First-principles data

With r²SCAN+rVV10, we obtain for single Sn atom on free-standing monolayer 1H-MoTe₂ with a single Mo vacancy (remark: not checked against measurements; a trap on the path costs more to leave; leaving the opening costs more) a barrier to pass through the sheet from where it lands of 0.54 eV.

With HSE06+rVV10 on r²SCAN+rVV10 geometries, we obtain for single Mn atom on suspended monolayer h-BN with a B monovacancy, 4% biaxial tension applied (remark: not checked against measurements; leaving the opening costs more) a barrier to pass through the sheet from where it lands of 0.12 eV.

Calculations on one B atom on free-standing monolayer h-BN with a 21.8° tilt boundary of pentagons and heptagons, with B-B bonds (two-sided asymmetry of the relaxed defect, with one side defined as upper) with rev-vdW-DF2 on r²SCAN+rVV10 geometries (remark: r2SCAN+rVV10 missed the one such barrier measured; bonds of the sheet break open; the top is no saddle, but the path's highest minimum; only between two bound sites, not for getting free; leaving the opening costs more; changing places with one of the sheet's atoms may be far easier; partly strain, at r2SCAN+rVV10's lattice constant) yield a barrier to pass through the sheet from where it lands (from above) of 0.75 eV and a barrier to pass through the sheet from where it lands (from below) of 0.00 eV.

With RPBE on r²SCAN+rVV10 geometries, we obtain for single Pb atom on free-standing monolayer 1H-MoTe₂ with a single Mo vacancy (remark: not checked against measurements; a trap on the path costs more to leave; leaving the opening costs more) a barrier to pass through the sheet from where it lands of 1.30 eV.

With RPBE on r²SCAN+rVV10 geometries, we obtain for a lone Cr atom on unsupported monolayer 1H-MoS₂ with one S vacancy on the upper face, under 2% in-plane biaxial tension (remark: not checked against measurements; the top is a crossing of two electronic states; assumes that the spin changes freely) a barrier to pass through the sheet from where it lands (from above) of 3.28 eV and a barrier to pass through the sheet from where it lands (from below) of 2.28 eV.

With HSE06+rVV10 on r²SCAN+rVV10 geometries, we obtain for individual Cs atom on a free-standing 1H-WSe₂ membrane with a defect cut from its upper face by removing one W and three Se atoms bonded to it (remark: not checked against measurements; the saddle is unconfirmed) a barrier to pass through the sheet from where it lands (from above) of 3.99 eV and a barrier to pass through the sheet from where it lands (from below) of 3.95 eV.

Calculations on single Mg atom on a suspended 1T-PtSe₂ monolayer containing a single Pt vacancy with RPBE on r²SCAN+rVV10 geometries (remark: not checked against measurements; may not be converged; a trap on the path costs more to leave; from below, a trap on the path costs more to leave; leaving the opening costs more) yield a barrier to pass through the sheet from where it lands (from below) of 0.93 eV.

Calculations on one Si atom on free-standing graphene with a single C vacancy whose 3 rim atoms are replaced by N with rev-vdW-DF2 on r²SCAN+rVV10 geometries (remark: r2SCAN+rVV10 missed the one such barrier measured; only between two bound sites, not for getting free; leaving the opening costs more; partly strain, at r2SCAN+rVV10's lattice constant) yield a barrier to pass through the sheet from where it lands of 3.50 eV.

Calculations on one B atom on free-standing monolayer H-phase MoS₂ with the closest cross-face pair of S vacancies with r²SCAN+rVV10 (remark: r2SCAN+rVV10 missed the one such barrier measured; bonds of the sheet break open; only between two bound sites, not for getting free; leaving the opening costs more) yield a barrier to pass through the sheet from where it lands of 0.65 eV.

Calculations on one Y atom on free-standing monolayer 1H-MoSe2 with two neighbouring empty Se columns with rev-vdW-DF2 on r²SCAN+rVV10 geometries (remark: not checked against measurements; a trap on the path costs more to leave; the highest hop lies on one face, not in the crossing; leaving the opening costs more) yield a barrier to pass through the sheet from where it lands of 0.64 eV.

Calculations on one Cs atom on free-standing monolayer 1T-HfS2 with one S vacancy in the upper face with RPBE on r²SCAN+rVV10 geometries (remark: not checked against measurements; may not be converged) yield a barrier to pass through the sheet from where it lands (from above) of 6.18 eV and a barrier to pass through the sheet from where it lands (from below) of 6.11 eV.

With RPBE on r²SCAN+rVV10 geometries, we obtain for isolated Sc atom on substrate-free 1H-WSe₂ single layer with a same-side Se vacancy pair on nearest-neighbour sites of the upper face (remark: not checked against measurements) a barrier to pass through the sheet from where it lands (from above) of 3.57 eV and a barrier to pass through the sheet from where it lands (from below) of 1.15 eV.

Calculations on one Sr atom on free-standing monolayer 1H-MoS2 with Nb in place of one Mo with RPBE on r²SCAN+rVV10 geometries (remark: not checked against measurements) yield a barrier to pass through the sheet from where it lands of 9.62 eV.

With RPBE on r²SCAN+rVV10 geometries, we obtain for isolated Sr atom on substrate-free 1H-WS₂ single layer with a same-side S vacancy pair on nearest-neighbour sites of the upper face (remark: not checked against measurements) a barrier to pass through the sheet from where it lands (from above) of 9.39 eV and a barrier to pass through the sheet from where it lands (from below) of 9.60 eV.

Calculations on one Se atom on free-standing monolayer h-BN with a four-atom hole (one N and its three neighbours) with rev-vdW-DF2 on r²SCAN+rVV10 geometries (remark: r2SCAN+rVV10 missed the one such barrier measured; bonds of the sheet break open; the top is no saddle, but the path's highest minimum; only between two bound sites, not for getting free; leaving the opening costs more; partly strain, at r2SCAN+rVV10's lattice constant) yield a barrier to pass through the sheet from where it lands of 0.00 eV and a barrier to pass through the sheet from its deepest site of 0.06 eV.

With RPBE-D3(0) on r²SCAN+rVV10 geometries, we obtain for one H atom on free-standing graphene with a Stone-Wales defect (remark: r2SCAN+rVV10 missed the one such barrier measured; bonds of the sheet break open; the atom probably desorbs more easily than it passes; partly strain, at r2SCAN+rVV10's lattice constant) a barrier to pass through the sheet from where it lands of 3.12 eV.

With RPBE on r²SCAN+rVV10 geometries, we obtain for a single In adatom on free-standing pristine monolayer 1H-MoS₂ under 2% biaxial tensile strain (remark: not checked against measurements) a barrier to pass through the sheet from where it lands of 5.94 eV.

With r²SCAN+rVV10, we obtain for Zn adatom on a free-standing 1T-TiS₂ monolayer containing a single top-layer S vacancy (remark: not checked against measurements; assumes that the spin changes freely) a barrier to pass through the sheet from where it lands (from above) of 1.54 eV and a barrier to pass through the sheet from where it lands (from below) of 1.35 eV.

With RPBE-D3(0) on r²SCAN+rVV10 geometries, we obtain for one N atom on free-standing graphene with a divacancy whose 4 rim atoms each carry one H (remark: r2SCAN+rVV10 missed the one such barrier measured; an electronic state is unsure; a trap on the path costs more to leave; assumes that the spin changes freely; partly strain, at r2SCAN+rVV10's lattice constant) a barrier to pass through the sheet from where it lands of 1.37 eV.